Calculated properties

We ran r²SCAN+rVV10 on InPbTlBr6 (P-31c) and found that its calculated lowest direct bandgap including spin-orbit interaction is 2.66 eV.
When MgCsPO4 (P21/c) is calculated with r2SCAN, the m_e* (19° from c*) is 0.45 m_e, the effective electron mass at 19° to the a direction is 0.46 m_e and the m_e*[010] is 0.48 m_e.
We ran r2SCAN on AlCr2B6 (P6/mmm) and found that its ΔE_f is -0.25 eV per atom.
When MgFe3P4O14 (P21/c) is calculated with r²SCAN+U, the Bader partial charge averaged over Mg sites is 1.81 e, the Bader partial charge averaged over Fe sites is 1.54 e, the Bader partial charge averaged over P sites is 3.88 e and the Bader partial charge averaged over O sites is -1.57 e.
We ran r2SCAN on PtRh2Mg5 (Pbam) and found that its ΔE_f is -0.53 eV per atom.
When SnAl2Pd5Ca2 (P4/mbm) is calculated with r2SCAN, the Fermi-level DOS projected onto Ca 3d orbitals (per eV per Ca atom) is 0.27, the Fermi-level DOS projected onto Pd 4d orbitals (per eV per Pd atom) is 0.20, the Fermi-level DOS projected onto Al 3p orbitals (per eV per Al atom) is 0.47, the Fermi-level DOS projected onto Sn 5s orbitals (per eV per Sn atom) is 0.11 and the Fermi-level DOS projected onto Sn 5p orbitals (per eV per Sn atom) is 0.38.
We ran r²SCAN + SOC on GeTa(PO4)3 (R3c) and found that its band gap E_g including spin-orbit coupling (r2SCAN) is 4.32 eV.
When IrScTe (F-43m) is calculated with HSE06, the calculated bandgap is 0.12 eV.